DFT results

trigonal YCrSbO₆ (P3̄1c) by r2SCAN+U → μ_0M 0.21 T
La3CSb (P63/mmc) by r2SCAN+rVV10 → μ_0M 0.078 T, spin polarization at the Fermi level 8 %
monoclinic V₂FePt₈ (C2/m) by DFT-r2SCAN → μ_0M 0.13 T, spin polarization at the Fermi level -33 %
tetragonal FePd (P4/nmm) by DFT-r2SCAN → μ_0M 1.44 T, spin polarization at the Fermi level -61 % [observed: FePd (L1_0, P4/mmm): saturation magnetisation = 1.382 T (298 K)]